Crystal, System, Method, Remark, Result
Rh at an Ru site in a-Ru₅₀Ta₅₀, mean value over the sites sampled, DFT-r2SCAN, not checked against measurements; a learned potential made the glass; only 2 sites gave a value; sites were chosen for an easy hop of the host's atom, "Eb(solute–V_Ru), neighbouring pair, positive for attraction 0.07 eV; ΔE‡ for the hop into a neighboring Ru vacancy 0.69 eV"
Si on Ru's site in amorphous Ru37Ta37N26, mean over sites, DFT-r2SCAN, not checked against measurements; a learned potential made the glass; only 1 site gave a value; sites were chosen for an easy hop of the host's atom, "Eb(solute–V_Ru), neighbouring pair, positive for attraction 0.51 eV; vacancy-assisted diffusion activation energy measured from the Ru self-diffusion value (difference of migration barriers, less the binding to the vacancy) -0.58 eV"
Zr on Ru's site in amorphous Ru50Ta50, mean over sites, DFT-r2SCAN, not checked against measurements; a learned potential made the glass; some hops differ from the host atom's; only 2 sites gave a value; sites were chosen for an easy hop of the host's atom, "Eb(solute–V_Ru), neighbouring pair, positive for attraction 0.42 eV"
Mo on Ru's site in amorphous Ru70Ta30, mean over sites, PBEsol on r2SCAN geometries, not checked against measurements; a learned potential made the glass; some hops differ from the host atom's; sites were chosen for an easy hop of the host's atom, "Eb(solute–V_Ru), neighbouring pair, positive for attraction 0.15 eV"
Ir at an Ru site in a-Ru₅₀Ti₅₀, mean value over the sites sampled, RPBE on r2SCAN geometries, not checked against measurements; a learned potential made the glass; sites were chosen for an easy hop of the host's atom, "Eb(solute–V_Ru), neighbouring pair, positive for attraction 0.14 eV; ΔE‡ for the hop into a neighboring Ru vacancy 0.66 eV"
Ta on Ru's site in amorphous Ru37Ta37N26, mean over sites, PBEsol on r2SCAN geometries, not checked against measurements; a learned potential made the glass; some hops differ from the host atom's; only 2 sites gave a value; sites were chosen for an easy hop of the host's atom, "Eb(solute–V_Ru), neighbouring pair, positive for attraction 0.16 eV"
Cu at an Ru site in a-Ru₈₀P₂₀, mean value over the sites sampled, DFT-r2SCAN, not checked against measurements; a learned potential made the glass; sites were chosen for an easy hop of the host's atom, "Eb(solute–V_Ru), neighbouring pair, positive for attraction 0.12 eV; ΔE‡ for the hop into a neighboring Ru vacancy 0.53 eV"
Ir at an Ru site in a-Ru₃₇Ta₃₇N₂₆, mean value over the sites sampled, RPBE on r2SCAN geometries, not checked against measurements; a learned potential made the glass; only 1 site gave a value; sites were chosen for an easy hop of the host's atom, "Eb(solute–V_Ru), neighbouring pair, positive for attraction 0.06 eV; vacancy-assisted diffusion activation energy measured from the Ru self-diffusion value (difference of migration barriers, less the binding to the vacancy) 0.07 eV"
Mo at an Ru site in a-Ru₄₆W₂₈N₂₆, mean value over the sites sampled, RPBE on r2SCAN geometries, not checked against measurements; a learned potential made the glass; only 1 site gave a value; sites were chosen for an easy hop of the host's atom, "Eb(solute–V_Ru), neighbouring pair, positive for attraction 0.07 eV; vacancy-assisted diffusion activation energy measured from the Ru self-diffusion value (difference of migration barriers, less the binding to the vacancy) -0.70 eV"
Sn at an Ru site in a-Ru₅₀Ta₅₀, mean value over the sites sampled, DFT-r2SCAN, not checked against measurements; a learned potential made the glass; only 1 site gave a value; sites were chosen for an easy hop of the host's atom, "Eb(solute–V_Ru), neighbouring pair, positive for attraction 0.36 eV; ΔE‡ for the hop into a neighboring Ru vacancy 0.80 eV"
Rh on Ru's site in amorphous Ru80P20, mean over sites, DFT-r2SCAN, not checked against measurements; a learned potential made the glass; sites were chosen for an easy hop of the host's atom, "Eb(solute–V_Ru), neighbouring pair, positive for attraction 0.10 eV; ΔE‡ for the hop into a neighboring Ru vacancy 0.90 eV"
Al at an Ru site in a-Ru₃₇Ta₃₇N₂₆, mean value over the sites sampled, PBEsol on r2SCAN geometries, not checked against measurements; a learned potential made the glass; only 1 site gave a value; sites were chosen for an easy hop of the host's atom, "Eb(solute–V_Ru), neighbouring pair, positive for attraction 0.04 eV; ΔE‡ for the hop into a neighboring Ru vacancy 1.44 eV; vacancy-assisted diffusion activation energy measured from the Ru self-diffusion value (difference of migration barriers, less the binding to the vacancy) -0.65 eV"
Ir on Ru's site in amorphous Ru70Ta30, mean over sites, RPBE on r2SCAN geometries, not checked against measurements; a learned potential made the glass; sites were chosen for an easy hop of the host's atom, "Eb(solute–V_Ru), neighbouring pair, positive for attraction 0.02 eV; ΔE‡ for the hop into a neighboring Ru vacancy 0.41 eV"
Cu on Ru's site in amorphous Ru46W28N26, mean over sites, RPBE on r2SCAN geometries, not checked against measurements; a learned potential made the glass; only 2 sites gave a value; sites were chosen for an easy hop of the host's atom, "Eb(solute–V_Ru), neighbouring pair, positive for attraction 0.22 eV"
Ir at an Ru site in a-Ru₅₀Ta₅₀, mean value over the sites sampled, PBEsol on r2SCAN geometries, not checked against measurements; a learned potential made the glass; only 2 sites gave a value; sites were chosen for an easy hop of the host's atom, "Eb(solute–V_Ru), neighbouring pair, positive for attraction 0.09 eV; ΔE‡ for the hop into a neighboring Ru vacancy 0.91 eV"
Al at an Ru site in a-Ru₅₀Ti₅₀, mean value over the sites sampled, PBEsol on r2SCAN geometries, not checked against measurements; a learned potential made the glass; sites were chosen for an easy hop of the host's atom, "Eb(solute–V_Ru), neighbouring pair, positive for attraction -0.18 eV; ΔE‡ for the hop into a neighboring Ru vacancy 0.35 eV"